DFT results

compound & space group & system & theory & theoretical bandgap [eV] \\
\hline
Ga2SrS2Se2 & Cccm, orthorhombic & - & r²SCAN+rVV10 & 2.57 \\
In4Ga2P3As3 & P3m1 & at 1 GPa & GW (G0W0 from HSE06) & 1.07 \\
YAlO3 (yttrium aluminum oxide) & Imma, orthorhombic & -2% uniaxial strain along [100] & HSE06 & 6.00 \\
Zn3HgSeTe3 & Pmm2, orthorhombic & +3.38% shear strain between [100] and [010] & HISS+SOC & 1.40 \\
Sn2Pb3S2Se3 & R3m, rhombohedral & -1.5% biaxial strain in the (11-20) plane & r²SCAN+rVV10 & 0.00 \\
Zr2Ru3GeSi3 & Amm2 & on the lattice of Zr2Ru3PdSi3 & HSE06 & 0.00 \\
Sr2IrH5 (strontium iridium hydride) & I4mm, tetragonal & - & HSE12s & 1.09 \\
Ra2AsI & R-3m, rhombohedral & -2% uniaxial strain along [11-20] & DD-r²SCANH & 2.37 \\